Simulation summary

Calculations on an O atom (neighbours Ga at 1.90 Å (which has 4 O), Ga at 1.95 Å (4 O), Zn at 2.09 Å (4 O), In at 2.31 Å (4 O); 2.86 Å from the defect) at an O vacancy (charge +2; the missing O was bonded to 1 In and 2 Ga; nearest metals In at 2.1 Å, Ga at 2.6 Å, Ga at 2.6 Å, In at 3.3 Å and Zn at 3.4 Å) in a-InGaZnO4 at a low density of 5.53 g/cm³ (1 eV broadening applied, energy calibrant: measured ZnO peak) with r2SCAN with a full core hole (remark: such values missed their lab check; a learned potential made the glass) yield an onset of the O K-edge absorption (where the cross-section reaches 0.25 Mb) of 532.78 eV, a centroid of the O K-edge absorption (over 528 to 548 eV) of 538.59 eV, a peak energy of the O K-edge absorption (1st of 3 peaks) of 534.1 eV, a peak energy of the O K-edge absorption (2nd of 3 peaks) of 536.9 eV and a peak energy of the O K-edge absorption (3rd of 3 peaks) of 543.1 eV.
Calculations on an O atom (of a hydroxyl; neighbours In at 2.16 Å (which has 6 O), In at 2.22 Å (5 O), Zn at 2.28 Å (5 O); H at 0.964 Å; 0.96 Å from the defect) at interstitial H (charge +1; as a hydroxyl; nearest metals In at 2.7 Å, In at 2.8 Å, Zn at 2.8 Å, Zn at 2.8 Å and Ga at 3.1 Å) in amorphous In-Ga-Zn oxide (In:Ga:Zn = 2:1:3) (1 eV broadening, energy scale calibrated to ZnO's measured peak) with r2SCAN with half a core hole (remark: such values missed their lab check; a learned potential made the glass; includes a lasting rearrangement of the glass) yield an onset of the O K-edge absorption (where the cross-section reaches 0.25 Mb) of 533.38 eV, a centroid of the O K-edge absorption (over 528 to 548 eV) of 540.01 eV, a peak energy of the O K-edge absorption (1st of 2 peaks) of 536.0 eV and a peak energy of the O K-edge absorption (2nd of 2 peaks) of 539.9 eV.